trigonal Zr3FeAl3Si2 in P31m, no. 157, neutral silicon-site vacancy, cell size N_atoms = 27
functional: LDA
electronic DOS in a window of about ±0.4 eV centered on the Fermi energy: 0.613 states/eV per atom

YTa7Se4 in Imm2, far pair
functional: vdW-DF2
electronic DOS in a window of about ±0.4 eV centered on the Fermi energy: 0.502 states/eV per atom

tetragonal NbRh in P4/mmm, no. 123
functional: rev-vdW-DF2
electronic DOS in a window of about ±0.4 eV centered on the Fermi energy: 0.864 states/eV per atom

Sr3Pt in P312, Ag substituting for Pt, 1 in 6
functional: r2SCAN
electronic DOS in a window of about ±0.4 eV centered on the Fermi energy: 0.658 states/eV per atom

cubic Fe5Al3 in Im-3m, no. 229, gallium on the aluminum site, on 1 of 12 sublattice sites
functional: rMS-RPBEl
remark: doubtful: the cells may be in different spin or electronic states, so their differences needn't come from the stated change
electronic DOS in a window of about ±0.4 eV centered on the Fermi energy: 0.773 states/eV per atom
degree of spin polarisation around EF: -19.26 %
net magnetic moment of the simulation cell (spin only): 15.03 μB
largest local spin magnetic moment μ_spin: 2.265 μB

tetragonal CrPdAu2 in P4/mmm, no. 123, neutral palladium-site vacancy, cell size N_atoms = 32
functional: PBEsol
electronic DOS in a window of about ±0.4 eV centered on the Fermi energy: 0.676 states/eV per atom
degree of spin polarisation around EF: 77.27 %
net magnetic moment of the simulation cell (spin only): 33.17 μB
largest local spin magnetic moment μ_spin: 3.617 μB

tetragonal Hf4CuGa in P4/mcc, no. 124
functional: PBEsol
electronic DOS in a window of about ±0.4 eV centered on the Fermi energy: 1.116 states/eV per atom
C11: 167.3 GPa
C12: 115.8 GPa
C13: 113.0 GPa
C33: 125.8 GPa
C44: 43.44 GPa

tetragonal MgTaRh2 in I4/mmm, no. 139, neutral rhodium-site vacancy, cell size N_atoms = 32
functional: BEEF-vdW
electronic DOS in a window of about ±0.4 eV centered on the Fermi energy: 0.463 states/eV per atom

cubic U3As4 in I-43d, no. 220, neutral carbon interstitial defect, cell size N_atoms = 28
functional: LDA
electronic DOS in a window of about ±0.4 eV centered on the Fermi energy: 2.240 states/eV per atom
degree of spin polarisation around EF: 66.92 %
net magnetic moment of the simulation cell (spin only): 21.22 μB
largest local spin magnetic moment μ_spin: 1.653 μB

Heusler Co2MnGa in Fm-3m, Mo substituting for Mn, 1 in 8
functional: optB88-vdW
electronic DOS in a window of about ±0.4 eV centered on the Fermi energy: 0.591 states/eV per atom
degree of spin polarisation around EF: 62.76 %
net magnetic moment of the simulation cell (spin only): 31.25 μB
largest local spin magnetic moment μ_spin: 2.792 μB

trigonal Ta2TiSi2C5 in P3m1, no. 156, nitrogen on the carbon site (next to 4 Si), on 1 of 15 sublattice sites
functional: r2SCAN
electronic DOS in a window of about ±0.4 eV centered on the Fermi energy: 0.365 states/eV per atom

trigonal Au4AgCu2Sn5 in P3m1, no. 156, neutral gold-site vacancy (site 4 of 4), cell size N_atoms = 36
functional: rev-vdW-DF2
electronic DOS in a window of about ±0.4 eV centered on the Fermi energy: 0.392 states/eV per atom

monoclinic Mg2OsRuO8 in P2, no. 3
functional: SOGGA
electronic DOS in a window of about ±0.4 eV centered on the Fermi energy: 0.504 states/eV per atom
degree of spin polarisation around EF: 0.70 %
largest local spin magnetic moment μ_spin: 1.272 μB

cubic RhPtCuAl in F-43m, no. 216, gallium on the platinum site, on 1 of 8 sublattice sites
functional: LDA
electronic DOS in a window of about ±0.4 eV centered on the Fermi energy: 0.309 states/eV per atom

TaW3S7Se in Cm
functional: r2SCAN+D3(BJ)
electronic DOS in a window of about ±0.4 eV centered on the Fermi energy: 0.248 states/eV per atom

YPdAs2 in C2/m, Ni substituting for Pd, 1 in 8
functional: r2SCAN+rVV10
remark: doubtful: the cells may differ in a second way, such as a distortion that only some of them made, so their differences needn't come from the stated change
electronic DOS in a window of about ±0.4 eV centered on the Fermi energy: 0.574 states/eV per atom

orthorhombic Au3Ga2Al in Pmmn, no. 59
functional: N12
electronic DOS in a window of about ±0.4 eV centered on the Fermi energy: 0.300 states/eV per atom

Ba3BiO in Pm-3m
functional: LDA
remark: doubtful
electronic DOS in a window of about ±0.4 eV centered on the Fermi energy: 0.621 states/eV per atom

tetragonal ordered LaFeGe0.5Si0.5 in P4mm, no. 99
functional: HSE06
electronic DOS in a window of about ±0.4 eV centered on the Fermi energy: 0.642 states/eV per atom

tetragonal CaPdIn5 in P4/mmm, no. 123, magnesium on the indium site (11-fold site), on 1 of 20 sublattice sites
functional: r2SCAN
remark: doubtful
electronic DOS in a window of about ±0.4 eV centered on the Fermi energy: 0.309 states/eV per atom

tetragonal YAlSn2 in P4/mmm, no. 123, neutral native aluminum interstitial, cell size N_atoms = 32
functional: HSE06
electronic DOS in a window of about ±0.4 eV centered on the Fermi energy: 0.362 states/eV per atom

tetragonal Mn4RhCo3 in I4/mmm, no. 139
functional: r2SCAN+rVV10
electronic DOS in a window of about ±0.4 eV centered on the Fermi energy: 0.729 states/eV per atom
degree of spin polarisation around EF: 61.37 %
largest local spin magnetic moment μ_spin: 3.218 μB

tetragonal Sr2ZnGa4Al3 in P-4m2, no. 115, neutral aluminum-site vacancy (5-fold site), cell size N_atoms = 30
functional: optPBE-vdW
electronic DOS in a window of about ±0.4 eV centered on the Fermi energy: 0.331 states/eV per atom

orthorhombic Ca5Cu2Cd in Fmmm, no. 69
functional: TM
electronic DOS in a window of about ±0.4 eV centered on the Fermi energy: 0.703 states/eV per atom